[HSE06 hybrid DFT] Cd2FeHgTe4 (space group Pmm2), +1.5% uniaxial strain along [010]: highest spin moment of any atom = 3.637 μB, strain energy = 1.010 meV/atom, stress along the uniaxial loading direction (positive for tension) = 0.637 GPa
[WC] CuMn2Se4 (space group Fd-3m, No. 227), up-up-down-down antiferromagnetic order: highest spin moment of any atom = 2.681 μB, energy relative to the solution from a ferromagnetic initial guess = 17.34 meV per Mn atom